{"compound": "InNbS2", "space_group": "R-3m", "method": "DFT-r2SCAN", "computed band gap [eV]": 0.0}